Calculated properties

Al2NaP3Sn(0001) surface (space group #160) | r2SCAN+rVV10 (remark: may be polar) | specific surface energy: 0.70 J/m²
Bi4CuMg2NiY2(01-12) surface (space group #160), spin polarization neglected | r2SCAN+rVV10 | specific surface energy: 0.97 J/m²
AlAsTeZn(001) surface (space group #113) | r2SCAN | specific surface energy: 0.48 J/m²
SrErPt4 (space group F-43m), (100) surface | r2SCAN | specific surface energy: 1.14 J/m²
Mg8MoSb16Sn7(110) surface (space group #81) | r2SCAN+rVV10 | specific surface energy: 0.64 J/m²
Al2As4CdSn(103) surface (space group #82) | r2SCAN | specific surface energy: 0.83 J/m²
CdZnTe2 (space group R3m), (10-14) surface | r2SCAN+rVV10 | specific surface energy: 0.47 J/m²
BaFeO3 (space group I4/mmm), (100) surface | r2SCAN | specific surface energy: 0.94 J/m²